crystal	space group	case	functional	remark	result
Ga3Al2P5 (gallium aluminum phosphide)	Imm2, #44	(100) face, d_slab = 7.7 Å	HISS	doubtful: it includes the strain energy of another functional's geometry	γ_surf 1.00 J m-2
V3Mn2Co	P4/mmm	neutral Mn-on-Co antisite, 24-atom cell	SOGGA	-	electronic DOS in a window of about ±0.4 eV centered on the Fermi energy 0.786 states/eV per atom; spin polarization near the Fermi level 25.11 %; total spin magnetic moment of the cell 4.999 μB; maximum local spin moment 1.208 μB
Ra2SrPtO6 (radium strontium platinum oxide)	Fm-3m, #225	-	r2SCAN	-	cell parameter a 8.653 Å; ρ 8.518 g/cm3; mean nearest-neighbour distance 2.215 Å; minimum atomic pair distance r_min 1.948 Å
Ti2NbPt3	Imma	(001) surface, 11.8 Å film	PBEsol	-	calculated bandgap energy 0.00 eV
Pb2As3O6Br	P21/m, #11	S_Br defect, 1 in every 4 substituted	r2SCAN	-	substitutional energy 2.79 eV
Sr2Sb2O4BrCl	Pm, #6	-	HSE06	-	V/N 22.1 Å³ per atom
cubic double perovskite Sr2AlTaO6	-	Cr_Ta defect, 1 in every 4 substituted	r2SCAN	-	cell parameter a 7.745 Å; average nearest-neighbor distance at the 6-coordinate dopant site 1.898 Å; volumetric strain based on volume per atom -1.864 %
Fr2Te3	Cmc21	(110) surface, 20.8 Å film	rMS-RPBEl	-	electron affinity 2.88 eV
LaPd2Ge (lanthanum palladium germanide)	Pnma, #62	Cd_Pd defect, 1 in every 16 substituted	PBEsol	-	substitutional energy 1.36 eV
RbLiCd3O4 (rubidium lithium cadmium oxide)	Cm, #8	-	HSE06	-	calculated lowest direct band-gap energy E_dir 2.121 eV
LaRhPdGa2 intermetallic	P4/nmm, #129	(100) face, d_slab = 8.7 Å	r2SCAN+SOC	-	γ_surf 1.32 J m-2
La2Zr3Zn2 intermetallic	R3m, #160	(11-20) face, d_slab = 12.7 Å	HSE12s	-	workfunction 3.41 eV
MgHfPtZn	F-43m	-	PBEsol	-	electronic DOS in a window of about ±0.2 eV centered on the Fermi energy 0.452 states/eV per atom; mean Fermi velocity ⟨v_F⟩ 4.301 10⁵ m/s; shear modulus (VRH average) 49.47 GPa; Hill Young's modulus E_H 132.2 GPa; second-order elastic constant C11 166.1 GPa; second-order elastic constant C12 118.4 GPa
Cs3TeO3F3	R3, #146	Cl_O defect, 1 in every 9 substituted	HSE06	-	mean dopant–nearest-neighbour distance 2.787 Å; volumetric strain based on volume per atom 6.868 %
arsenopyrite-type FeAsTe	-	(010) face, d_slab = 6.0 Å	PBEsol	-	γ_surf 1.20 J m-2
Cu4TiTe4	I-42m	Bi substituting for Te, 1 in 16	r2SCAN	doubtful	total spin magnetic moment of the cell 0.333 μB; maximum local spin moment 0.149 μB